CdHgZn3Se5 [Cm] was studied in mTASK (remark: doubtful), where its extinction coefficient at 589 nm equals 0.223.
Within r²SCAN, N3 Nb1 Ta1 V1 [No. 156] (remark: doubtful: two programs disagree under PBEsol) is found to have an extinction coefficient at 589 nm of 1.829 and an extinction coefficient at 193 nm of 2.334.
Within r²SCAN, As1 Au4 Cs1 P1 Rb1 [No. 22] (remark: doubtful) is found to have an extinction coefficient at 589 nm of 2.142.
Within LDA, Ag1 Au1 Ga2 Mg2 Zr1 [No. 10] (remark: doubtful) is found to have an extinction coefficient at 589 nm of 2.829.
Al3 Ga1 Li8 Rh4 [No. 215] was studied in SCAN+rVV10 (remark: doubtful), where its extinction coefficient at 589 nm equals 3.897.
ordered VSe$_{0.25}$S$_{0.75}$ [No. 6] was studied in PBEsol (remark: doubtful: two programs disagree under PBEsol), where its extinction coefficient at 589 nm equals 3.249.
Within r²SCAN, Al1 Pd3 [No. 127] (remark: doubtful) is found to have an extinction coefficient at 589 nm of 4.002.
InAlGa3Sb5 [Cm] was studied in r²SCAN (remark: doubtful), where its extinction coefficient at 589 nm equals 1.506.
Al1 Li2 Rh1 [No. 216] was studied in PBEsol (remark: doubtful), where its extinction coefficient at 589 nm equals 3.779.
Within PBEsol, Ag5 Rh4 [No. 139] (remark: doubtful: two programs disagree under PBEsol) is found to have an extinction coefficient at 589 nm of 4.534 and a refractive index at 193 nm of 0.921.
Within r²SCAN, Pd5Pt7Al4 [Amm2] (remark: doubtful) is found to have an extinction coefficient at 589 nm of 3.925.
Within r2SCAN50, Cd2 Hg2 Mg1 Se10 Zn5 [No. 6] (remark: doubtful) is found to have an extinction coefficient at 589 nm of 0.000.